Crystal  Space group  Functional  Result
CeK4La3Te8  #166  r2SCAN+rVV10  electron density-of-states effective mass 11 m₀; effective density of states in the conduction band at room temperature 9.5e+20 cm^-3; CB1–CB2 separation within the CBM spin channel 0.00 eV; energy separation to the opposite-spin conduction band minimum 0.12 eV; m*_DOS,h 16 m₀; effective density of states for holes at room temperature 1.6e+21 cm^-3
NaLi2AgS2  Ibam  r²SCAN  Ag 4d orbital occupancy per atom 9.8; VBM-referenced center of mass of the occupied Ag 4d partial DOS -3.43 eV; S 3p orbital occupancy per atom 5.3; VBM-referenced center of mass of the occupied S 3p partial DOS -1.74 eV
BF3OPb  #14  r2SCAN+rVV10  ΔHf -2.76 eV per atom
As2LaTi  #166  r²SCAN  EF-referenced center of mass of the occupied As 4s partial DOS -10.87 eV; As 4p orbital occupancy per atom 3.8; EF-referenced center of mass of the occupied As 4p partial DOS -2.96 eV
AuC3Ta4  #194  r²SCAN  unscreened Drude ħω_p 4.21 eV; lowest principal unscreened plasma frequency 2.96 eV; first (lowest) plasmon energy 20.49 eV; fraction of incident sunlight absorbed by an opaque specimen 40 %; T_lum (film thickness 10 nm) 20 %; hyperbolic bandwidth 0.00 eV
W2Fe3P  P63/mmc  r²SCAN  bulk modulus K 239 GPa
Ra2MgBr6  P21/c  r2SCAN+rVV10  Br 4p orbital occupancy per atom 5.8; VBM-referenced center of mass of the occupied Br 4p partial DOS -1.22 eV
CdHgSeTe  #160  HSE  calculated smallest valence-to-conduction band separation at the same k-point 0.40 eV; calculated band gap with SOC 0.10 eV; calculated direct gap Eg,dir with spin-orbit coupling included 0.10 eV